DFT results

PBE predicts that Li2GaAlO4 in C2/m has an isotropic shear modulus μ (Hill approximation) of 83.32 GPa and a polycrystalline Young's modulus (Hill) of 206.6 GPa.